Formula, Space group, Method, Shear modulus [GPa], Young's modulus [GPa]
CoPtSi, F-43m, r²SCAN, 81, 209
NbMoO5, Cm, r2SCAN+U, 50, 134
Ga4ON3, P-43m, r²SCAN, 74, 193
CsRbHg2Cd4Te7, Cmm2, r²SCAN, 10, 26
LaGaN2, P2_1/c, r²SCAN, 44, 117
NbP2, C2/m, r²SCAN, 111, 271
K4NbO4, P-42_1c, r²SCAN, 7, 18
ordered Ga0.5Al0.5N, R3m, r²SCAN, 121, 303
Ca3Ta2Si, P4/nmm, r²SCAN, 28, 72
Ca2NbO4, Pbam, r²SCAN, 62, 160
Mn16Ge3SbTe8, C2/m, r²SCAN, 14, 33
Mg4RhCu, I422, r²SCAN, 36, 92
Nb2SiTe4, P2_1/c, r2SCAN+rVV10, 28, 68
BaTiV2O6, Cmc21, r2SCAN+U, 43, 113
Be3MoN4, P-43m, r²SCAN, 115, 288
FeNiAl2, Pmmm, r²SCAN, 78, 198
Cu2In3Sn, Fmm2, r²SCAN, 35, 91
Cs2K2Se, R-3m, r²SCAN, 3, 8
BiSnTe3, R-3, r2SCAN+rVV10, 13, 34
BaPb14Ti16SnO48, P4mm, r²SCAN, 44, 109
LiThRh2, P4/mmm, GGA-PBEsol, 56, 146
Gd2WO6, P2_12_12_1, r²SCAN, 61, 161
V2RuSi, Ama2, r²SCAN, 136, 345
Na2BiSbSe4, P21/m, r²SCAN, 22, 55